Calculated properties

We ran r2SCAN with HSE06 band edges on a titanium-site vacancy (VTi) in Ti<sub>2</sub>Ir<sub>2</sub>BiAs (space group #6) (1b position, fractional coordinates 0.61, 0.5, 0.88, optimal growth conditions for forming the defect) (remark: further charges may be stable) and found that its formation energy with Fermi level at valence band top (charge +1) is 2.40 eV, its formation energy with Fermi level at valence band top (charge 0) is 2.68 eV, its formation energy with Fermi level at valence band top (charge -1) is 2.98 eV, its formation energy with Fermi level at valence band top (charge -3) is 3.77 eV and its formation energy with Fermi level at valence band top (charge -4) is 4.34 eV. When substitutional silicon on the gallium site (SiGa) in Ag<sub>2</sub>InGaO<sub>4</sub> (space group #164) (chemical potential limit: equilibrium with host decomposition phases) is calculated with r2SCAN with HSE06 band edges, the formation energy with Fermi level in mid gap is 1.63 eV. When a (110) slab of EuPt<sub>4</sub>In (space group #216) (terminated by a half layer of Pt over EuPt<sub>2</sub>In) is calculated with DFT (r2SCAN), the moment within spheres of topmost atoms (Eu) is 6.72 μB. We ran DD-RSH-CAM on interstitial O in CaAs2O6 (space group P-31m) and found that its transition level above valence band (+1/0) is 3.21 eV, its transition level below conduction band (+1/0) is 4.46 eV, its transition level above valence band (0/-2) is 6.43 eV and its transition level below conduction band (0/-2) is 1.25 eV.